compound & space group & system & functional & remark & result \\
\hline
monoclinic HfO2 & P21/c & Lu on Hf's site next to a vacancy of O, in its lowest form at each charge & hybrid DFT (HSE06) & not checked against measurements & change in defect formation energy at -1.5% volumetric strain under hydrostatic deformation, charge state -1, Fermi level at the VBM 75 meV; change in defect formation energy at +1.5% volumetric strain under hydrostatic deformation, charge state -1, Fermi level at the VBM -74 meV; formation enthalpy change of the defect in charge state -1 with -2% equibiaxial strain in the (001) plane, Fermi energy at the valence-band edge 219 meV; formation enthalpy change of the defect in charge state -1 with +2% equibiaxial strain in the (001) plane, Fermi energy at the valence-band edge -228 meV; strain-induced shift in formation energy for charge state q = -1 with E$_{F}$ at the valence band maximum, uniaxial stress along [100], ε = -1% 63 meV; strain-induced shift in formation energy for charge state q = -1 with E$_{F}$ at the valence band maximum, uniaxial stress along [100], ε = +1% -68 meV \\
ordered Hf$_{0.5}$Zr$_{0.5}$O$_{2}$ & Pc & C$_{\mathrm{O}}$-Mg$_{\mathrm{Hf}}$ pair, an ordered alloy, in its lowest form at each charge & hybrid DFT (HSE06) & not checked against measurements & change in defect formation energy at -1.5% volumetric strain under hydrostatic deformation, charge state -2, Fermi level at the VBM 131 meV; change in defect formation energy at +1.5% volumetric strain under hydrostatic deformation, charge state -2, Fermi level at the VBM -146 meV; formation enthalpy change of the defect in charge state -2 with -2% equibiaxial strain in the (001) plane, Fermi energy at the valence-band edge 5 meV; formation enthalpy change of the defect in charge state -2 with +2% equibiaxial strain in the (001) plane, Fermi energy at the valence-band edge -173 meV; strain-induced shift in formation energy for charge state q = -2 with E$_{F}$ at the valence band maximum, uniaxial stress along [100], ε = -1% -126 meV; strain-induced shift in formation energy for charge state q = -2 with E$_{F}$ at the valence band maximum, uniaxial stress along [100], ε = +1% 102 meV \\
β-Ga2O3 & C2/m & Sn on Ga's site next to Zn on Ga's site, in its lowest form at each charge & hybrid DFT (HSE06) & not checked against measurements & change in defect formation energy at -1.5% volumetric strain under hydrostatic deformation, charge state 0 168 meV; change in defect formation energy at +1.5% volumetric strain under hydrostatic deformation, charge state 0 -165 meV; ΔE$_{form}$ (-2% biaxial strain, (001) plane, q = 0) 309 meV; ΔE$_{form}$ (+2% biaxial strain, (001) plane, q = 0) -325 meV; change in defect formation energy at -1% strain under uniaxial stress along [100], charge state 0 34 meV; change in defect formation energy at +1% strain under uniaxial stress along [100], charge state 0 -34 meV \\